r2SCAN predicts that ordered FeIn0.5Ga1.5Se4 in No. 5 (remark: doubtful: it includes the strain energy of another functional's geometry) has an E_f of -0.59 eV per atom. r²SCAN+D3(BJ)-ATM gives As4Ga4SZn in No. 160 an E_f of -0.54 eV per atom. PET-OMat-S (machine-learned potential) predicts that Cr5Mn in No. 65 has an E_f of 0.01 eV per atom. LDA predicts that ordered LiSr0.5Ca0.5MgSiN3 in No. 5 (remark: doubtful: it includes the strain energy of another functional's geometry) has an E_f of -1.27 eV per atom.